formula & space group & functional & remark & formation energy per atom [eV per atom] \\
\hline
MoNi2Si3 & R3m & MACE-MPA-0 (machine-learned potential) & - & -0.19 \\
Ga$_2$MgSrZn & I$\bar{4}$m2, no. 119 & vdW-DF3-opt1 & doubtful: it includes the strain energy of another functional's geometry & -0.38 \\
AgAu$_2$CaZn$_2$ & P$\bar{3}$m1, no. 164 & DFT-PBEsol & - & -0.41 \\
Ba4Sr4SiGe3 & P-43m & DFT (r2SCAN) & - & -0.56 \\
AsScSr & I4/mmm, no. 139 & BEEF-vdW & doubtful: it includes the strain energy of another functional's geometry & -0.90 \\
HfTi3Bi2P2 & P3m1 & DFT (r2SCAN) & - & -0.87 \\
AgCuGeSe$_3$ & Cc, no. 9 & r2SCAN+D3(BJ) & doubtful: it includes the strain energy of another functional's geometry & -0.23 \\
Ga$_2$O$_6$ScY & P$\bar{3}$, no. 147 & DFT (LDA) & doubtful: it includes the strain energy of another functional's geometry & -3.07 \\
BaCoS2O8 & C2/m & DFT (r2SCAN) & - & -1.97 \\
TaMo3SeS5Te2 & Cm & r2SCAN+D3(BJ) & - & -0.86 \\
trivanadium tetrasulfide & C2/m, no. 12 & PET-OMat-S (machine-learned potential) & - & -1.00 \\
Ti8Ta & I4/mmm & hybrid DFT (HSE06) & doubtful: it includes the strain energy of another functional's geometry & 0.10 \\